Simulation summary

HISS+SOC run on BaMgZnAl [#216], pressure: 1.5 GPa finished: calculated band gap = 0.00 eV
rVV10 run on Zr3S3SeTe2 [#8] finished: calculated band gap = 0.17 eV
optB86b-vdW run on alpha-Ta, (111) plane strained biaxially by -1.5% finished: resistivity times mean free path, ρλ (in the basal plane) = 4.165 10⁻¹⁶ Ω m², resistivity times mean free path, ρλ (along c) = 4.032 10⁻¹⁶ Ω m², energy relative to the unstrained cell = 7.340 meV/atom, mean in-plane stress, positive in tension = -4.478 GPa
PET-OMAD-S (machine-learned potential) run on ZrGeTe [#129] finished: elastic constant C44 = 66.24 GPa, Poisson's ratio (Hill average) = 0.247, longitudinal speed of sound in a polycrystal = 4.726 km/s, transverse speed of sound in a polycrystal = 2.739 km/s, elastic Debye temperature = 327.6 K
DD-PBE0 run on KAgF2 [#194], under biaxial strain of +3% in the (11-20) plane, other dimensions fixed finished: calculated band gap = 6.01 eV
PBE0 run on RbFeO6Cl [#149] (remark: without LO-TO splitting) finished: highest zone-center phonon = 851 cm⁻¹
DFT-PBEsol run on Ti3ZnO [P63/mmc] finished: bulk modulus = 148 GPa
LAK run on Ca2AuAg [#123] finished: formation energy = -0.53 eV per atom